PBEsol+D3(BJ) predicts that a Bi-on-Te substitution (site 1 of 2) in CdZn5S4Te2 in P3m1 (1 in every 8 substituted) (remark: doubtful: the moment doesn't fit the electron count, so bands are partly filled on this k-mesh) has a calculated ε(lowest unoccupied) − ε(highest occupied) of 0.000 eV.

vdW-DF2 predicts that ordered In0.2Al0.8P0.6Sb0.4 in R3m has a calculated ε(lowest unoccupied) − ε(highest occupied) of 0.116 eV.

DD-PBE0 predicts that C substituting for N (3-fold site) in BaN3Cl in P21/m (1 in 18) has a calculated ε(lowest unoccupied) − ε(highest occupied) of 3.496 eV, a total magnetic moment per cell of 1 μB and a maximum local spin moment of 0.298 μB.

GGA-PBEsol gives a neutral As-on-Ga antisite (site 2 of 3) in Ga3BAs4 in P1 (32-atom cell) a calculated ε(lowest unoccupied) − ε(highest occupied) of 0.000 eV.

DFT-LDA predicts that Ge5Si in P2/m has a calculated ε(lowest unoccupied) − ε(highest occupied) of 0.112 eV.

DD-RSH-CAM gives a Re-on-Sr substitution (8-fold site) in SrHfO3 in Cmcm (1 in every 8 substituted) a calculated ε(lowest unoccupied) − ε(highest occupied) of 2.972 eV, a total magnetic moment per cell of 3 μB and a maximum local spin moment of 1.700 μB.

r²SCAN predicts that neutral antisite In on the Sn sublattice in In2SnTe in I-42d (calculated in a cell of 32 atoms) (remark: doubtful: the moment doesn't fit the electron count, so bands are partly filled on this k-mesh) has a calculated ε(lowest unoccupied) − ε(highest occupied) of 0.000 eV.

HSE12s gives a vanadium-on-Mn substitution in Na2MnTeO6 in R3 (1 in every 4 substituted) a calculated ε(lowest unoccupied) − ε(highest occupied) of 3.733 eV, a total magnetic moment per cell of 10 μB and a maximum local spin moment of 2.894 μB.

PBEsol+D3(BJ) predicts that a Ga-on-B substitution in CuHg2BSe4 in I-4 (1 in every 5 substituted) has a calculated ε(lowest unoccupied) − ε(highest occupied) of 0.000 eV.

HSE predicts that pilsenite (Bi4Te3) in R-3m has a calculated ε(lowest unoccupied) − ε(highest occupied) of 0.032 eV.

HSE predicts that Ba3TiFe2O9 in P-3m1 has a calculated ε(lowest unoccupied) − ε(highest occupied) of 0.083 eV and a maximum local spin moment of 3.758 μB.

revTPSS predicts that neutral antisite Sr on the Te sublattice in SrTeO4 in C2/c (calculated in a cell of 24 atoms) has a calculated ε(lowest unoccupied) − ε(highest occupied) of 0.124 eV.